r2SCAN meta-GGA predicts that Hf substituting for Ti in TiCrB4 (P6/mmm) (1 in 4) has a lattice constant a of 3.039 Å, a c lattice constant of 6.297 Å, an average bond length at the dopant site (12 nearest neighbors) of 2.421 Å and a relative change in mean atomic volume of 2.309 %.
DFT (PBE) predicts that Al substituting for Ge in Ti3VSi2Ge2 (Pmmm) (under -1.6% of biaxial strain in the (001) plane (on the ordered crystal's own axes), 12.5% Al) has a lattice constant a of 3.532 Å, a length of lattice vector b of 4.399 Å, a c lattice constant of 7.658 Å, an average bond length at the dopant site (12 nearest neighbors) of 2.749 Å and a relative change in mean atomic volume of 0.301 %.
DFT (PBEsol) gives orthorhombic ordered Sn0.5625Si0.4375 (Cmm2) a lattice constant a of 8.540 Å, a length of lattice vector b of 8.542 Å and a c lattice constant of 12.13 Å.
DFT (PBE) predicts that the Ta(Zr) defect in cubic Zr4Co7Ge6 (Im-3m) (on 1 of 8 sublattice sites) has a lattice constant a of 7.861 Å, an average bond length at the dopant site (12 nearest neighbors) of 2.768 Å and a relative change in mean atomic volume of -0.768 %.
r²SCAN+D3(BJ) gives monoclinic Hf2ZrS4Te2 (C2/m) a lattice constant a of 6.487 Å, a length of lattice vector b of 11.26 Å, a c lattice constant of 6.502 Å, a theoretical density of 5.849 g cm⁻³, a mean NN distance of 2.611 Å and an angle between the a and c axes of the conventional cell of 96.01 °.
DFT (PBEsol) predicts that orthorhombic TiIrSi2 (Pmn21) has a lattice constant a of 3.921 Å, a length of lattice vector b of 5.637 Å, a c lattice constant of 5.013 Å, a theoretical density of 8.878 g cm⁻³, a mean NN distance of 2.496 Å and a minimum nearest-neighbour distance of 2.452 Å.
DFT (PBEsol) gives trigonal IrPt3Al6 (P3m1) a lattice constant a of 4.183 Å and a c lattice constant of 10.40 Å.
DFT (PBE) gives orthorhombic Ru2NiSi6 (Immm) a lattice constant a of 3.850 Å, a length of lattice vector b of 6.030 Å, a c lattice constant of 11.14 Å, a theoretical density of 5.514 g cm⁻³, a mean NN distance of 2.351 Å and a minimum nearest-neighbour distance of 2.301 Å.
DFT (PBE) predicts that the F(O) defect (3-fold site) in orthorhombic ordered Sn0.5Si0.5O2 (Cmmm) (on 1 of 16 sublattice sites) has a lattice constant a of 6.517 Å, a length of lattice vector b of 6.550 Å, a c lattice constant of 2.967 Å, a mean dopant–nearest-neighbour distance of 1.767 Å and a relative change in mean atomic volume of 3.278 %.
DFT (PBE) predicts that the Sb(Cd) defect (site 5 of 5) in trigonal ordered Cd0.625Hg0.125Zn0.25Se (P3m1) (6.67% Sb doping) has a lattice constant a of 4.326 Å, a c lattice constant of 28.46 Å, an average bond length at the dopant site (4 nearest neighbors) of 2.820 Å and a relative change in mean atomic volume of 1.559 %.
DFT (PBEsol) predicts that C substituting for B in FeCoB (Ima2) (12.5% C) has a lattice constant a of 4.184 Å, a length of lattice vector b of 4.949 Å, a c lattice constant of 4.938 Å, an average bond length at the dopant site (10 nearest neighbors) of 2.114 Å and a relative change in mean atomic volume of -0.283 %.
DFT (PBEsol) predicts that breithauptite (SbNi) (P63/mmc) has a lattice constant a of 3.915 Å, a c lattice constant of 5.072 Å, a theoretical density of 8.900 g cm⁻³, a mean NN distance of 2.564 Å and an avg. distance from Sb to its 6 NNs of 2.592 Å. When it is measured, a = 3.946, c = 5.148 Å (breithauptite) and the density is 8.23 g/cm³ (hexagonal).
DFT (PBE) predicts that the Ga(Sn) defect (next to 6 Se) in a sheet of ordered SnSe1.5S0.5 (on 1 of 12 sublattice sites) has a lattice constant a of 7.596 Å, a height difference Δz between the highest and lowest atoms of 3.242 Å, an average bond length at the dopant site (6 nearest neighbors) of 2.644 Å and a relative variation of the area per atom of -1.422 %.
DFT (PBEsol) predicts that the Ta(W) defect (next to 4 Mo and 4 W) in rhombohedral W3Mo4 (R3m) (on 1 of 12 sublattice sites) has a lattice constant a of 4.447 Å, a c lattice constant of 19.00 Å, an average bond length at the dopant site (8 nearest neighbors) of 2.737 Å and a relative change in mean atomic volume of 0.337 %.
rev-vdW-DF2 predicts that the Bi(Te) defect in trigonal tellurium (5.56% Bi doping, +1.6% biaxial strain in the (0001) plane) has a lattice constant a of 4.464 Å, a c lattice constant of 5.908 Å, an average bond length at the dopant site (2 nearest neighbors) of 3.013 Å and a relative change in mean atomic volume of -0.462 %.
r2SCAN meta-GGA predicts that Ru5Pt3 (P-6m2) has a lattice constant a of 2.726 Å and a c lattice constant of 17.74 Å.
DFT (PBEsol) gives monoclinic ordered Ga0.5Al0.5P (Pm) a lattice constant a of 6.677 Å, a length of lattice vector b of 3.860 Å and a c lattice constant of 9.445 Å.
DFT (PBEsol) gives trigonal Cd2Hg4S3Te3 (P3m1) a lattice constant a of 4.371 Å and a c lattice constant of 21.48 Å.
r2SCAN meta-GGA predicts that the Au(Fe) defect in hexagonal BaFe2Al9 (P6/mmm) (25% Au doping) has a lattice constant a of 7.999 Å, a c lattice constant of 4.003 Å, an average bond length at the dopant site (9 nearest neighbors) of 2.605 Å and a relative change in mean atomic volume of 3.133 %.
DFT (PBE) gives rhombohedral ordered Sc0.5In0.5N (R-3m) a lattice constant a of 3.280 Å and a c lattice constant of 15.74 Å.
DFT (PBE) gives cubic tin disulfide (Fd-3m) a lattice constant a of 10.56 Å, a theoretical density of 4.129 g cm⁻³, a mean NN distance of 2.605 Å and a minimum nearest-neighbour distance of 2.605 Å. Experiment gives SnS2 (hexagonal, P-3m1) a density of 4.5 g/cm³.
r2SCAN meta-GGA gives the N(C) defect in cubic Si4GeC3 (P-43m) (8.33% N doping) a lattice constant a of 4.650 Å, an average bond length at the dopant site (4 nearest neighbors) of 1.983 Å and a relative change in mean atomic volume of -0.650 %.
DFT (PBE) predicts that the O(N) defect in trigonal calcium nitride chloride (P-3m1) (on 1 of 9 sublattice sites) has a lattice constant a of 3.615 Å, a c lattice constant of 6.858 Å, an average bond length at the dopant site (6 nearest neighbors) of 2.471 Å and a relative change in mean atomic volume of -0.592 %.
DFT (PBE) predicts that monoclinic silica (C2) has a lattice constant a of 10.06 Å, a length of lattice vector b of 10.06 Å and a c lattice constant of 8.929 Å.